Task: estimate the PBEsol ΔSCF on r²SCAN+rVV10 geometries result for a surface Ga atom (bonded to 3 N, and to O of the adsorbate; level with the adsorbate-free surface's top heavy atom) beside intact adsorbed O3 on clean (10-10)-oriented GaN surface (1.01 nm⁻² coverage) (remark: its lab check passed, but had no case like this; its calibration, in a metal, may not carry over; at best metastable, as a reacted form is lower).
Answer: core-level Ga 2p3/2 binding energy (from the vacuum level of the adsorbate-free surface, calibrated to one measured line) 1121.91 eV

Q: What does r²SCAN ΔSCF on r²SCAN+rVV10 geometries give for a Ga atom (in C2H6Ga; bonded to 2 C, and to 2 O of the surface) of reacted GaMe3 (split into C2H6Ga (on O) and CH3 (on Al)) on bare, unpassivated amorphous Al2O3 (0.90 nm⁻² coverage) (remark: its lab check passed, but had no case like this; one small patch, and a learned potential made the glass; its calibration, in a metal, may not carry over; other products may be lower)?
A: The core-level Ga 2p3/2 binding energy (from the vacuum level of the adsorbate-free surface, calibrated to one measured line) is 1122.90 eV.

Q: What does HSE06 ΔSCF on r²SCAN+rVV10 geometries give for a surface Ga atom (bonded to 5 O, and to Cl of the adsorbate; 1.8 Å below the adsorbate-free surface's top heavy atom) beside reacted SiMe3Cl (split into C3H9Si (on O) and Cl (on Ga)) on hydroxyl-terminated beta-Ga2O3 (010) surface carrying 5.8 OH/nm² at terminal sites and 5.8 OH/nm² at bridging sites (0.73 nm⁻² coverage) (remark: its lab check passed, but had no case like this; its calibration, in a metal, may not carry over; other products may be lower)?
A: The core-level Ga 2p3/2 binding energy (from the vacuum level of the adsorbate-free surface, calibrated to one measured line) is 1122.68 eV.

Q: What does PBEsol ΔSCF on r²SCAN+rVV10 geometries give for a Ga atom (in a molecule with no bond to the surface; bonded to 3 C) of intact adsorbed GaEt3 on bare (111)-oriented rhodium surface (1.01 nm⁻² coverage) (remark: its lab check passed, but had no case like this; its calibration, in a metal, may not carry over; at best metastable, as a reacted form is lower; a charge-transfer final state, so the main line may lie higher)?
A: The core-level Ga 2p3/2 binding energy (from the Fermi level, calibrated to one measured line) is 1116.92 eV.